Simulation summary

## orthorhombic BaLaSiO₃N [Pnma], (101) face
r²SCAN results
ionization potential: 3.68 eV

## orthorhombic Ga₂Ti₂Sn₂O₉ [Pbam], (100) face
r²SCAN results
ionization potential: 5.06 eV

## orthorhombic Li₂HgSn₂F₁₂ [Cmm2], (100) face
r²SCAN+rVV10 results
ionization potential: 9.68 eV

## FeGaSiO5 [Pnma], (010) surface
r²SCAN results
ionization potential: 7.70 eV